First-principles data

crystal & case & theory & remark & free-surface segregation energy from an interstitial site in bulk Cu (negative if bound) (solute on the Cu fracture surface) [eV] \\
\hline
O impurity at the coincidence interface of (111)-oriented Cu and (110)-oriented Mo & 1.11 nm² of interface per solute atom, supercell with 10:8 surface cells, rotation angle 5.3°, in-plane strains in Mo of 0.3% and -1.7% & r²SCAN & not checked against measurements; an idealized interface, with no sites tried inside the Mo; the conductor would break within itself first & -1.89 \\